Computed values

Calculations on an O atom (bonded to 2 In and 2 Zn; 3.14 Å from the defect) at an O vacancy (charge 0; the missing O was bonded to 1 In and 3 Zn; nearest metals Zn at 1.5 Å, Zn at 1.6 Å, Zn at 1.6 Å, In at 2.4 Å and Zn at 3.6 Å) in amorphous phase of In-Ga-Zn-O with 1:1:4 cation stoichiometry with HSE06 on r2SCAN geometries (remark: such values missed their lab check; a learned potential made the glass) yield a nuclear quadrupole coupling constant C_Q of ¹⁷O of -1.59 MHz. With harmonic transition-state theory on RPBE//rev-vdW-DF2, we obtain for the reaction Ir(acac)(CO)2* + O* → Ir(CO)2* + CH3C(O)2CHC(CH3)O* on Ir(100) (acac: acetylacetonate) (remark: only an estimate, as no saddle converged) a lg(k<sub>f</sub>/s⁻¹) at 200 °C, site-normalised, unit coverages of 5.9, a lg(k<sub>f</sub>/s⁻¹) at 300 °C, site-normalised, unit coverages of 7.3, a lg(k<sub>f</sub>/s⁻¹) at 400 °C, site-normalised, unit coverages of 8.3 and a 300 °C reverse rate constant per site at unit coverages, log10(k/s⁻¹) of 6.9. With r2SCAN, we obtain for an O atom (bonded to 2 In and 1 Ga; 3.89 Å from the defect) at interstitial H (charge -1; as a hydroxyl; nearest metals In at 2.4 Å, Ga at 2.6 Å, In at 2.6 Å, In at 2.7 Å and In at 2.8 Å) in non-crystalline In-Ga oxide of metal composition In:Ga = 3:1 (remark: such values missed their lab check; a learned potential made the glass; it may ionize in a larger cell; metals trap two of the electrons, and in HSE06 such forms are almost never as stable as charge +1) a nuclear quadrupole coupling constant C_Q of ¹⁷O of 3.73 MHz and an EFG asymmetry parameter η of 0.54. Calculations on Be on Si's site at the perfect 60° dislocation in Si (Fd-3m) (Burgers vector 1/2⟨110⟩, line along ⟨110⟩, glide plane (111), core structure: glide set, with a 5/7 ring and its core atoms paired along the line, one defect per 15.4 Å of line) with r2SCAN yield a d<sub>NN</sub>(Be) at the dislocation core, q = 0 of 2.15 Å, a Löwdin atomic charge of Be at the dislocation core (defect charge state 0) of 1.35 e, a distance from the dislocation core center to the most stable site, q = 0 of 2.6 Å and a percentage excess in Voronoi volume, in the pristine core, at its preferred site in charge state 0 of -0.3 %. With r2SCAN+rVV10, we obtain for the reaction In-O + NH3 → In-NH2 + H-O of one molecule with one In-O bond in amorphous InGaZnO4 (at one 2.27 Å bond picked for a low product, with the attacked In bonded to 5 O, and the leaving O to 1 Ga, 2 Zn and 1 In at angles of 90°, 95° and 118° to the bond, in the product) (remark: a learned potential made the glass; other bonds change too; the attacked bond doesn't fully break) a QTAIM charge of the attacked In center of 1.89 e, a partial charge (Bader) on the leaving O of -1.34 e, a partial charge (Bader) on the molecule's N of -1.34 e and a net Bader charge on the transferring H of 0.65 e. With r2SCAN, we obtain for Ru at the coincidence interface of Ir(111) with Si-terminated 3C-SiC(111) (one solute atom per 0.77 nm², matched at 4:3 surface cells, rotated by 30°, SiC strained by 1.9% and 1.9%) (remark: not checked against measurements; an idealized interface, with no sites tried inside the SiC; the conductor would break within itself first; includes a transfer of charge that parted faces wouldn't have) an E<sub>seg</sub>^FS, solute from a bulk substitutional site in Ir to the SiC fracture surface (negative = binding) of 0.39 eV. Calculations on adsorbed BF<sub>3</sub> on rutile SnO<sub>2</sub>(110) after fluorination to 4.7 terminal plus 4.7 bridging F per nm² (molecular adsorption, coverage 0.78 nm⁻²) with r2SCAN+rVV10 yield a net charge of the adsorbed species by Bader partitioning of -0.01 e and a VL shift upon adsorption of 0.10 eV. With r2SCAN, we obtain for the recoil ejection of HfF from the surface of m-HfO<sub>2</sub>(-111) bearing 2.3 nm⁻² terminal and 2.3 nm⁻² bridging OH, then with F substituted for OH at 4.6 nm⁻² (collective outward-normal kick to HfF including bridging ligands, 5 Hf-O, 1 Hf-F and 1 F-Hf surface bonds, Hf 1.19 Å below the highest atom, 1.31 nm² cell, 0 K) (remark: not checked against measurements) an unrelaxed removal energy of neutral HfF (all atoms fixed) of 22.21 eV. With RPBE//rev-vdW-DF2, we obtain for Al(CH3)3 adsorbed on Al/Co-terminated CoAl(110) precovered with 3.3 CH2CHCH2 per nm² (0.91 nm² cell) (remark: the same calculation in rev-vdW-DF2 missed its lab check on clean surfaces; an adsorbed state may be short-lived; it may split as it lands) an adsorption energy difference from the bare surface (positive if weaker) of 0.96 eV. Calculations on Ta(OH)<sub>2</sub>Br<sub>3</sub> + H<sub>2</sub>O → Ta(OH)<sub>3</sub>Br<sub>2</sub> + HBr (gas-phase protonolysis) with ωB97X-D3(BJ) yield an internuclear separation of the reacting Ta–Br bond in the first reactant of 2.43 Å, a Mayer bond index for the Ta-Br bond that reacts in the first reactant of 1.16, a Hirshfeld charge of Ta in the first reactant of 0.64 e, a second reactant's reacting H–O bond length of 0.96 Å and a Mayer bond order of the reacting H-O bond in the second reactant of 1.00. Calculations on a pair made of substitutional germanium on the silicon site and substitutional vanadium on the silicon site in 4H-SiC (No. 186) (4H polytype, charge 0, spin 1/2, on the hexagonal site of Si and the quasi-cubic site of Si, about Cs symmetry, nucleus: C with 3 Si at 1.86 to 1.89 Å and 1 V at 1.95 Å, 1.95 Å from the atom with the most spin) with HSE06 yield a ¹³C isotropic hyperfine parameter a<sub>iso</sub> of -18.6 MHz, a dipolar ¹³C hyperfine coupling constant T (A∥ = a<sub>iso</sub> + 2T) of -0.86 MHz, a spin-up minus spin-down electron count in the atom's Voronoi cell of -0.022 electrons, a s-projected spin magnetization within the atom's PAW sphere of -0.003 electrons and a p contribution to the site's PAW-sphere spin magnetisation of -0.021 electrons. Calculations on RhAl (Pm-3m) (in tension along [100], other stresses relaxed) with r2SCAN (remark: past the first instability in r2SCAN) yield a relative change in volume ΔV/V<sub>0</sub> under 42.5% tensile strain of 15.9 %, a relative change in volume ΔV/V<sub>0</sub> under 45% tensile strain of 17.3 %, a relative change in volume ΔV/V<sub>0</sub> under 47.5% tensile strain of 18.6 %, a relative change in volume ΔV/V<sub>0</sub> under 50% tensile strain of 19.9 %, a relative change in volume ΔV/V<sub>0</sub> under 52.5% tensile strain of 21.3 % and a relative change in volume ΔV/V<sub>0</sub> under 55% tensile strain of 22.6 %. With BEEF-vdW on rev-vdW-DF2 geometries, we obtain for an ordered monolayer of the phosphonic acid C11H25O4P (R-PO(OH)2 → RPO3H* + ½ H2, R = 11-hydroxyundecyl) on bare Rh(111) surface (molecular coverage 4.02 nm⁻², 1 per periodic cell) (remark: not checked against measurements) an energy of reaction per attached molecule starting from the unfunctionalised substrate and the gas (negative if downhill) of -1.72 eV and a substrate work function before coating of 5.37 eV. Calculations on an N vacancy with added 2 H near the interface of Al2O3 on GaN(0001) (4.1 Å into the GaN from interface 1, the Ga face, (0001), of GaN against Al2O3) with r2SCAN (remark: one site in one model; the same calculation in HSE06 missed its lab check) yield an ε(+3/+1) − E<sub>VBM</sub>, GaN of 0.30 eV. Calculations on the ML ZrS<sub>2</sub>/ML Ga<sub>2</sub>Se<sub>3</sub> vdW heterostructure (Ga<sub>2</sub>Se<sub>3</sub> in the polar α-In<sub>2</sub>Se<sub>3</sub> phase) (1×1 on 1×1 cells, the polar layer strained to fit) with r2SCAN+rVV10 (remark: not checked against measurements) yield a magnitude of the vacuum-level difference across a freestanding α-In<sub>2</sub>Se<sub>3</sub>-type Ga<sub>2</sub>Se<sub>3</sub> layer on this lattice of 1.350 V. Calculations on gaseous GeI2 (name: diiodogermylene) with G0W0@ωB97X-D3(BJ)//ωB97X-D3(BJ) yield a binding energy of occupied level 1 counted down from the HOMO, degenerate levels counted once of 9.3 eV, a binding energy of occupied level 2 counted down from the HOMO, degenerate levels counted once of 9.8 eV, a binding energy of occupied level 3 counted down from the HOMO, degenerate levels counted once of 10.6 eV, a binding energy of occupied level 4 counted down from the HOMO, degenerate levels counted once of 11.0 eV, a binding energy of occupied level 5 counted down from the HOMO, degenerate levels counted once of 11.6 eV and a binding energy of occupied level 6 counted down from the HOMO, degenerate levels counted once of 16.1 eV.